Calculated properties

1. In2MgN4Ti in P-6m2: PET-OMat-S (machine-learned potential) formation energy -0.43 eV/atom
2. CGePb2 in R3m, (11-20) slab, 9.9-Å-thick slab: DFT (LDA) (remark: doubtful) density of states within about 0.2 eV of the Fermi level 0.410 states/eV per atom
3. Mo3ReTe8 in Pmm2, neutral Mo vacancy (V_Mo) (site 3 of 3), cell size N_atoms = 24: rVV10 density of states within about 0.4 eV of the Fermi level 0.569 states/eV per atom
4. ordered PtGe0.5Si0.5 in Pmc2_1: AM05 density of states within about 0.2 eV of the Fermi level 0.233 states/eV per atom